First-principles data

clean Si(111)-2x2, adatom model, neutral Ge atom on Si's site, cell cross-section 1.54 nm² parallel to the surface
functional: r²SCAN+rVV10
remark: this method missed its lab check
segregation energy from the sixth atomic layer to an adatom's place (negative if favourable): -0.31 eV
segregation energy from the sixth atomic layer to the top atomic layer (a site that bears an adatom) (negative if favourable): -0.12 eV
segregation energy from the sixth atomic layer to the top atomic layer (a threefold site) (negative if favourable): -0.31 eV
subsurface segregation energy from layer 6 to layer 2, negative if favored: -0.03 eV
segregation energy from the sixth atomic layer to the third atomic layer, negative if favourable: -0.03 eV

(20-21)[1-210] STGB in hcp Ti
functional: PBEsol + Landauer transport
remark: the same calculation in r2SCAN missed its lab check; the boundary changed form in its last relaxation; its magnetic state is unsure
resistance-area product: 1.82 fΩ m²
average reflection probability R: 53.3 %
G/A (Landauer): 0.2936 ×10¹⁵ S/m²

amorphous In-Ga-Zn oxide (In:Ga:Zn = 1:3:2), O atom (neighbours Ga at 1.85 Å (which has 4 O), Zn at 2.05 Å (5 O), In at 2.19 Å (4 O), In at 2.39 Å (6 O); 2.62 Å from the defect) at interstitial H (charge -1; as H on metal; nearest metals In at 1.8 Å, Zn at 2.0 Å, In at 2.8 Å, Ga at 2.9 Å and Zn at 3.2 Å)
functional: LAK ΔSCF on r²SCAN geometries
remark: not checked against measurements; a learned potential made the glass; usually not the lowest form at this charge; without the cell's charged background, about 0.2 eV higher per unit of positive charge
O 1s XPS binding energy shift vs. the mean over O atoms in the defect-free film: -0.45 eV

4H-carborundum, O at an interstitial site adjacent to O on the C site, 4H polytype, charge +1, spin 1/2, on the hexagonal site of C, about Cs symmetry, nucleus: Si with 4 C at 1.86 to 1.89 Å, 2.97 Å from the atom with the most spin, mean of 2 alike
functional: PBEsol on HSE06 geometries
remark: this charge is never the stable one; the isotropic part lacks core polarization
A$_{iso}$(²⁹Si): -26.7 MHz
A$_{dip}$(²⁹Si) (A∥ = A$_{iso}$ + 2A_dip): -1.15 MHz

amorphous mixed oxide of indium, gallium and zinc in the atomic proportions 4:1:1, O atom (bonded to 3 In at 2.04 to 2.11 Å), sample 2, generated by quenching, no defect introduced
functional: DFT-r2SCAN
remark: such values missed their lab check; a learned potential made the glass
C_Q(¹⁷O): 4.41 MHz
EFG asymmetry parameter η: 0.61

bare TiN(100), RuO4 adsorbed on a full inhibitor layer of ethanethiol (bound by EtSH → C2H5S* + ½ H2; 5.0 per nm²), 1.78 nm² cell, gas at 10 Pa
functional: transition-state theory on r²SCAN+rVV10
remark: not checked against measurements; the adsorbed precursor is ionized, so this holds only at about one per cell; with estimated vibrations
base-10 logarithm of the equilibrium fractional coverage of the intact adsorbate at 250 °C, without reactions: -5.3

formation of [Ru(C$_4$H$_{13}$N$_3$)(H$_2$O)$_3$]³⁺ from [Ru(H$_2$O)$_6$]³⁺ and C$_4$H$_{13}$N$_3$ in aqueous solution with release of 3 H$_2$O, ligand, in any protonation state: diethylenetriamine
functional: PBE0-D3(BJ)/SMD//B3LYP-D4 with no outer waters
remark: the same calculation in ωB97M-V/SMD missed its lab check; the method's mean absolute error on like measurements is 8.8 log units
lg K for complex formation at 25 °C: 46.2

aqueous oxidation of the Si-C bond of Si(OH)3-CH3 (a cluster model of a low-k organosilicate) by H2O2 with F⁻, 1 mol dm⁻³ preassociated etchant, 3 further water molecules treated explicitly, oxidation in more than one elementary step
functional: ωB97M-V/C-PCM//B3LYP-D4
remark: this method missed its lab check; probably too high, as this functional overestimates saddles with a long O-O bond
effective activation Gibbs energy at 25 °C (maximum rise above the lowest preceding minimum, reactants included): 156.3 kJ mol⁻¹
base-10 logarithm of the per-bond Eyring rate in s⁻¹ at 25 °C and a pre-associated etchant concentration of 1 mol L⁻¹: -14.6

amorphous Al2O3 with 7.2 OH per nm², reaction [C6H5S]* + MoCl5 → Cl* + [C6H5S]MoCl4 at a full inhibitor layer of benzenethiol (bound by PhSH + OH* → C6H5S* + H2O; 2.7 per nm²), 1.11 nm² cell, gas at 10 Pa
functional: transition-state theory on rev-vdW-DF2//r²SCAN+rVV10
remark: not checked against measurements; a higher saddle may lie on the way; a lower path may exist; from a constrained structure, not a true saddle; in the adsorbed product the ligand only bridges to the surface; one patch of a glass that a learned potential made; the slab has a lower form; the top may be a constrained point on the way into the layer; with estimated vibrations
log10(k_−1/s⁻¹) for the reverse step at 400 °C: 7.0

gas-phase dissociative ionization e⁻ + Hdmpd → (CH3)2CCHCCH2 + CH3⁺ + 2 e⁻, parent molecule: 2,4-dimethyl-1,3-pentadiene
functional: ωB97M-V//ωB97X-D3(BJ)
thermodynamic threshold energy at 0 K: 13.40 eV

H in place of one Ni atom 0.3 Å below the Ni/Si-terminated NiSi(111) surface, axes b < a < c, H sits at the side of the vacancy, whose formation is included
functional: rev-vdW-DF2
H height above the topmost atoms of the clean surface: 1.21 Å
off-site relaxation distance of hydrogen: 2.28 Å
shortest H–Si distance: 1.51 Å
H Bader charge: -0.58 e
maximal displacement magnitude among host atoms: 0.35 Å

the gas-phase dissociative electron attachment e⁻ + WCl5(SMe) → WCl5 + SMe⁻
functional: PBE0-D3(BJ)//ωB97X-D3(BJ)
remark: not checked against measurements
thermodynamic threshold energy at 0 K: -0.24 eV